DFT results

Compound; Space group; Case; Functional; Remark; Result
tetragonal Na3VO4; I-42m, no. 121; (100) facet, 7.5 Å slab; GGA-PBE; doubtful: it includes the strain energy of another functional's geometry; E_surf 0.83 J m-2
monoclinic Na2PS3; C2/m, no. 12; (110) facet, 16.7 Å slab; PET-MAD-S 1.6 (machine-learned potential); -; E_surf 0.21 J m-2
D022 TaAl3; I4/mmm, no. 139; -; RPBE; -; "average DOS within approximately ±0.2 eV of the Fermi level 0.156 states/eV per atom; average electron speed at the Fermi level 3.483 10⁵ m/s"
ScGaAl2O6; R3; -; GGA-PBE; -; computed band-gap energy 4.85 eV
monoclinic Ga3AlN4; Pm, no. 6; gallium-site cadmium (site 2 of 3), 1/12 substitution; GGA-PBEsol; doubtful; "total magnetic moment per cell 0.438 μ_B; maximum local spin moment 0.057 μ_B"
AlCl3; -; isolated sheet, at an in-plane biaxial strain of +1%; HSE06@PBE; -; electron affinity 1.82 eV
LiZn; Pm-3m; (110) surface, 8.6 Å film; GGA-PBEsol; -; electron work function 3.29 eV
rhombohedral InGaO3; R-3, no. 148; -; GGA-PBE; -; "lattice constant a 5.305 Å; unit-cell parameter c 14.31 Å"